First-principles data

amorphous tin zinc oxide (Sn0.8Zn0.2O1.8) was studied in r2SCAN+rVV10 (remark: a learned potential made the glass), where its mean Born effective charge of oxygen equals -2.08 e, its mean Born effective charge of tin equals 4.10 e and its mean Born effective charge of zinc equals 2.27 e. Within r2SCAN+rVV10, amorphous Si-Y-B-O-N (cation ratio Si:Y:B = 45:35:20, N/(N+O) = 0.2) (remark: a learned potential made the glass) is found to have a harmonic heat capacity at 500 K of 0.735 J/(g K) and a harmonic heat capacity at 600 K of 0.778 J/(g K).